Calculated properties

Q: What does DD-PBE0 on HSE06 geometries give for Sc incorporated on the Hf sublattice paired with Ti incorporated on the Hf sublattice in monoclinic hafnia (charge 0, spin 1/2, about C1 symmetry, nucleus: Ti with 7 O at 1.82 to 2.36 Å, part of the defect, 4.23 Å from the atom with the most spin) (remark: a lower, rearranged state exists)?
A: The Voronoi spin population of the atom is -0.001 electrons.

Task: estimate the DFT (PBEsol) result for CoFe (equiatomic iron-cobalt) in Pm-3m, No. 221 (under [100] uniaxial tensile stress).
Answer: total magnetization per 2-atom cell under 0% tensile strain 4.46 μ_B, total magnetization per 2-atom cell under 1% tensile strain 4.46 μ_B, total magnetization per 2-atom cell under 2.5% tensile strain 4.46 μ_B, total magnetization per 2-atom cell under 5% tensile strain 4.45 μ_B, total magnetization per 2-atom cell under 7.5% tensile strain 4.43 μ_B and total magnetization per 2-atom cell under 10% tensile strain 4.37 μ_B

Q: What does HSE06 on r2SCAN geometries give for an O atom (bonded to 2 In, 1 Ga and 1 Zn at 2.01 to 2.19 Å) in amorphous 2:3:1 indium-gallium-zinc oxide (quenched sample no. 6, free of defects) (remark: such values missed their lab check; a learned potential made the glass; the sign means little, as η is near 1)?
A: The nuclear quadrupole coupling constant C_Q of ¹⁷O is 3.03 MHz.

Task: estimate the harmonic transition-state theory on optB88-vdW//rev-vdW-DF2 result for the reaction Ta(CH3O)4(NH2)* → Ta(CH3OH)(CH3O)3(NH)* on N-terminated ε-TaN(10-11) (remark: the same calculation in rev-vdW-DF2 missed its lab check on barriers).
Answer: common logarithm of the rate constant of the back reaction in s⁻¹ at 300 °C 6.9

Task: estimate the hybrid DFT (HSE06) result for an N dangling bond (backed by two Si and one Ga) near the interface of Si3N4 on the polar faces of Al0.25Ga0.75N (1.3 Å into the amorphous Si3N4 from interface 1, the metal face, (0001), of Al0.25Ga0.75N against Si3N4) (remark: one site in one model; the carrier is trapped on other atoms nearby).
Answer: net magnetic moment (spin only) in charge state 0 1 μ_B, d(N–Si), shortest bond of the N atom, q = 0 1.742 angstrom, IAO charge of the N atom, charge state 0 -1.00 e and maximum on-site spin moment from Hirshfeld partitioning, on N, charge state 0 0.68 μ_B

Q: What does DFT (PBEsol) give for the band of the Ti-Cl stretch of Cl bonded to Ti (one mode per cell) at the reacting site before the step TiCl3* → TiCl2* + Cl* (earlier: TiCl4 dissociates at its bond to Cl) on bare Ru(0001) (1.0 nm² cell)?
A: The average length of the bonds undergoing the stretching vibration is 2.199 angstrom.

Task: estimate the PBE0-D3(BJ)//ωB97X-D3(BJ) result for the vapor-phase conversion of NbI₅ to Nb(CH₃N(CH₃)NH)I4 by protonolysis with (CH₃)₂NNH₂ (byproduct HI) (remark: the same calculation in ωB97M-V missed its lab check on activation energies; part of the path wasn't followed, so the barrier may be higher).
Answer: singlet TS enthalpy relative to isolated reactants (T = 298 K) -14.4 kJ/mol

Q: What does r2SCAN+rVV10 give for the band of the antisymmetric C-H stretch of CH3 bonded to C (the 3rd highest in wavenumber of 3 such; one mode per cell) at the reacting site after the step ZnEt2 → ZnEt* + Et* on bare Mo(110) (1.1 nm² cell) (remark: not checked against measurements; the product may have lower forms)?
A: The IR intensity per cell from the dynamic dipole normal to the surface is 31 km/mol.